Simulation summary

## HfMnAu4 [P4/mmm], at 8 GPa
HSE12s results
calculated electronic band gap: 0.00 eV

## diiron silicide [P-3m1], +0.75% shear strain between [0001] and [11-20]
SCAN+rVV10 results
remark: doubtful
net magnetic moment μ: 0.67 Bohr magnetons per atom

## Ga4PAs2Sb [I-4]
HSE06 hybrid DFT results
formation energy: -0.39 eV atom⁻¹

## ordered Sn0.375Si0.125Ge0.5 [Cm]
HSE06 hybrid DFT results
volume per atom: 27.0 Å³/atom

## Ag2AlBS4 [I-4]
r2SCAN meta-GGA results
conduction-band effective mass: 0.25 m₀

## ZnSnSeO6 [P312]
DD-RSH-CAM results
calculated electronic band gap: 4.40 eV

## RbCd3ZnPAs2 [Pmm2]
PBEsol+D3(BJ)+U results
volume per atom: 22.8 Å³/atom

## Sc2MnNbO7 [Cm]
r2SCAN meta-GGA results
mean distance between the manganese site and the 5 closest atoms: 1.946 Å